Calculated properties

Mg3ZnSn2O8 (space group P-3m1); rigid-ion Morse (force field) (remark: doubtful: the cell is unstable against strain in DFT); c11: 79.73 GPa; c12: 143.2 GPa; c13: 57.91 GPa; c33: 264.9 GPa; c44: -49.06 GPa
CrNbWN3 (space group P3m1); PET-OMat-S (machine-learned potential) (remark: not the ground state); c11: 488.1 GPa; c12: 150.0 GPa; c13: 125.7 GPa; c33: 584.9 GPa; c44: -1006 GPa
FeRhCoSi (space group F-43m, no. 216); DFT-PBEsol (remark: doubtful: the cell is unstable against strain in DFT); c11: 195.7 GPa; c12: 244.3 GPa; c44: 86.95 GPa
Nb2RuCu (space group Fm-3m); DFT-PBEsol (remark: doubtful: the cell is unstable against strain in DFT); c11: 146.1 GPa; c12: 250.4 GPa; c44: 27.27 GPa
Tl₂PbCl₆ (space group P-3m1, no. 164); DFT-PBEsol; c11: 31.60 GPa; c12: 10.56 GPa; c13: 0.82 GPa; c33: 7.72 GPa; c44: -1.68 GPa
AgSnSb (space group F-43m, no. 216); DFT (LDA); c11: 101.4 GPa; c12: 56.73 GPa; c44: 0.17 GPa
ScAgCuSi (space group F-43m); PET-MAD-S 1.6 (machine-learned potential); c11: 104.3 GPa; c12: 105.3 GPa; c44: 7.36 GPa
CdZnO₂ (space group P-4m2, no. 115), on the lattice of MgZnO2; PET-OMAD-S (machine-learned potential); c11: 247.7 GPa; c12: 230.4 GPa; c13: 231.9 GPa; c33: 208.8 GPa; c44: -61.54 GPa
LaSc2Si3 (space group P4/mmm); DFT-PBEsol (remark: doubtful: the cell is unstable against strain in DFT); c11: 62.20 GPa; c12: 134.2 GPa; c13: 58.04 GPa; c33: 134.8 GPa; c44: 15.36 GPa
BaMnAs (space group P4/nmm, no. 129); SevenNet-0 (machine-learned potential) (remark: doubtful: it relaxed to a cell whose proportions differ from the given one's by over 8%); c11: 52.29 GPa; c12: 10.66 GPa; c13: 0.10 GPa; c33: 0.16 GPa; c44: -0.10 GPa
Na₂GaF₅ (space group P4/mmm, no. 123); DFT-HSE06 (remark: doubtful: the cell is unstable against strain in DFT); c11: 53.44 GPa; c12: 4.79 GPa; c13: 7.68 GPa; c33: 142.0 GPa; c44: -21.23 GPa
CaZnO2 (space group P-4m2); DFT (LDA) (remark: doubtful: the cell is unstable against strain in DFT); c11: 185.7 GPa; c12: 214.5 GPa; c13: 80.20 GPa; c33: 63.91 GPa; c44: 15.73 GPa
ZrIr₂In (space group Fm-3m, no. 225); DFT-PBEsol (remark: doubtful: the cell is unstable against strain in DFT); c11: 99.86 GPa; c12: 268.0 GPa; c44: 97.85 GPa
Si₄GePd₃ (space group R3, no. 146); DFT-PBEsol; c11: 166.4 GPa; c12: 141.7 GPa; c13: 110.5 GPa; c33: 173.1 GPa; c44: 54.69 GPa
PbSi4C4Sn (space group P3m1); PET-OMat-S (machine-learned potential); c11: 242.7 GPa; c12: 69.14 GPa; c13: 10.14 GPa; c33: 71.29 GPa; c44: -5.72 GPa
Cs₂RbNa₃As₂ (space group R-3m, no. 166); DFT-PBEsol; c11: 18.41 GPa; c12: 6.84 GPa; c13: 7.78 GPa; c33: 25.09 GPa; c44: 5.16 GPa; highest Γ-point phonon frequency of the simulation cell: 262.4 cm^-1
InAg₂Sb (space group R-3m, no. 166); PET-OMat-S (machine-learned potential) (remark: doubtful: it relaxed to a cell whose proportions differ from the given one's by over 8%); c11: 70.46 GPa; c12: 56.73 GPa; c13: 52.14 GPa; c33: 69.09 GPa; c44: -0.88 GPa
V₂C (space group R-3m, no. 166); GAM (remark: doubtful: the cell is unstable against strain in DFT); c11: 340.6 GPa; c12: 134.4 GPa; c13: 148.9 GPa; c33: 346.4 GPa; c44: -81.65 GPa
Mg₃SnSe₄ (space group I-42m, no. 121); PET-OMAD-S (machine-learned potential); c11: 50.44 GPa; c12: 37.57 GPa; c13: 35.19 GPa; c33: 50.46 GPa; c44: -2.39 GPa
Ag₃InAl₆ (space group P-3m1, no. 164); SevenNet-l3i5 (machine-learned potential) (remark: doubtful: it relaxed to a cell whose proportions differ from the given one's by over 8%); c11: 87.20 GPa; c12: 74.76 GPa; c13: 67.42 GPa; c33: 107.7 GPa; c44: -3.60 GPa
NiCo₂Si₃ (space group P4/mmm, no. 123); PET-OMAD-S (machine-learned potential); c11: 219.1 GPa; c12: 226.7 GPa; c13: 213.3 GPa; c33: 224.6 GPa; c44: 81.89 GPa
TiRhCuPb (space group F-43m, no. 216); DFT-HSE06 (remark: doubtful: the cell is unstable against strain in DFT); c11: 147.8 GPa; c12: 159.5 GPa; c44: 41.00 GPa
NaInTe₂ (space group P-4m2, no. 115); DFT-PBEsol; c11: 44.48 GPa; c12: 9.03 GPa; c13: 18.71 GPa; c33: 37.87 GPa; c44: -0.36 GPa
WCu4 (space group R-3m); EAM (force field); c11: 143.9 GPa; c12: 83.08 GPa; c13: 63.16 GPa; c33: 193.9 GPa; c44: 26.05 GPa